DFT results

amorphous Si25.9La8.6Al4.7O38.9N21.9
functional: DFT-r2SCAN
remark: a learned potential made the glass
energy of formation per atom: -2.401 eV per atom

amorphous silicon aluminum tantalum oxide (Si0.7Al0.2Ta0.1O1.95)
functional: DFT-r2SCAN
remark: a learned potential made the glass
energy of formation per atom: -2.940 eV per atom